DFT results

[r²SCAN] MgCd2Se2S in P2_1: electron effective mass = 0.17 m_e
[HSE06@PBE] ordered Hf0.5Zr0.5O2(100) slab in Pmmn, 5.4-Å-thick slab: ionization potential = 5.84 eV
[GGA-PBE] GdLuO3 in Pnma: density = 8.977 g/cm³, mean distance to the nearest neighbour = 2.222 Å, lattice constant a = 5.934 Å, lattice constant b = 8.359 Å, lattice constant c = 5.671 Å, mean distance from Lu to its 6 nearest neighbours = 2.228 Å
[r²SCAN+D3(BJ)] W2MoSi6 in C222: volume = 13.1 Å³/atom
[r²SCAN] Ge3Sn in P-3m1: calculated band gap = 0.00 eV
[rSCAN] gold(001) slab, 6.2-Å-thick slab: work function = 5.21 eV [experiment: work function = 5.47 eV (fcc, single crystal, (001) face)]
[r²SCAN] InGa3AlP5 in R3m, (11-20) surface, 3.9 Å film: calculated smallest direct gap = 2.388 eV
[GGA-PBEsol] Nb2WVO8(010) slab in Cmm2, 6.8-Å-thick slab (remark: not the ground state; doubtful): density of states within about 0.2 eV of the Fermi level = 0.458 states/eV per atom, largest spin moment on one atom = 1.263 μB
[GGA-PBE] ScVC2 in R-3m: lattice constant a = 3.073 Å, lattice constant c = 15.44 Å
[AM05] BiSb3Te6, neutral Sb vacancy (site 2 of 3) in a sheet, 20-atom cell, from the pure elements (remark: doubtful: it includes the strain energy of another functional's geometry): formation energy = 2.19 eV
[PBE+D3(BJ)] CdI2-type iridium ditelluride, Te-site Sb, 1-in-18 replacement: lattice constant a = 3.932 Å, lattice constant c = 5.308 Å, mean distance from the doped site to its 3 nearest neighbours = 2.667 Å, change in volume per atom = -0.204 %
[GGA-PBEsol] C40 vanadium disilicide(0001) slab, 10.6-Å-thick slab: magnetic moment = 0.18 μB/atom
[PBE+D3(BJ)] Hf2ZrSSe5 in P3m1, Hf-site Sc (site 1 of 2), 1-in-14 replacement: lattice constant a = 3.707 Å, lattice constant c = 17.94 Å, mean distance from the doped site to its 6 nearest neighbours = 2.685 Å, change in volume per atom = -0.679 %
[GGA-PBE] HfZrCN(010) slab in P2_1/m, 6.5-Å-thick slab: density of states within about 0.2 eV of the Fermi level = 0.469 states/eV per atom
[SevenNet-0 (machine-learned potential)] Ta2Ti2PN3 in I4/mmm: formation energy = -1.09 eV/atom
[GGA-PBEsol] In3GaSb4 in P-43m (remark: doubtful): transverse speed of sound in a polycrystal = 1.612 km/s, elastic Debye temperature = 168.1 K
[GGA-PBEsol] RhCo2(001) slab in Immm, 7.7-Å-thick slab (remark: doubtful): density of states within about 0.2 eV of the Fermi level = 1.338 states/eV per atom, spin polarisation near the Fermi level = -38.12 %
[HSE] SnSb2Se2Te2 in R3m, ultrathin sheet, 1-layer (remark: doubtful): ionization potential = 5.26 eV
[r²SCAN] Ni2PAs in C2/m, (010) surface, 3.5 Å film (remark: doubtful): density of states within about 0.2 eV of the Fermi level = 0.377 states/eV per atom
[GGA-PBEsol] ordered Sn0.75Ge0.25O2 in Immm, O-site N (site 3 of 3), 1-in-16 replacement: substitution energy = 4.44 eV
[GGA-PBEsol] ordered In0.25Al0.75P in I-42m, neutral antisite In on the Al sublattice (site 2 of 2), supercell size: 32 atoms: calculated widest gap near the Fermi level = 1.500 eV, calculated gap between filled and empty levels = 1.500 eV
[vdW-DF-cx] rutile VO2 in P42/mnm, (100) surface, 6.9 Å film: density of states within about 0.2 eV of the Fermi level = 0.414 states/eV per atom, spin polarisation near the Fermi level = 91.26 %, largest spin moment on one atom = 1.459 μB
[rSCAN] TaWMoSi6 in Fmm2 (remark: doubtful: the average over energy may be far from the value at the Fermi level itself, and can even change the other way): density of states within about 0.4 eV of the Fermi level = 0.244 states/eV per atom
[GGA-PBE] ordered Mg0.2Cd0.8Te(100) slab in Imm2, 4.7-Å-thick slab: ionization potential = 5.51 eV